ωB97X-D3(BJ) gives the initial complex formed between Ta(CH3O)I4 and CH3OH in the gas phase before protolytic cleavage to Ta(CH3O)2I3 and HI (singlet spin state) a hydrogen–iodine distance for the bond that the reaction forms of 2.73 Å and a Mayer bond order of the new H–I bond made by the reaction of 0.03.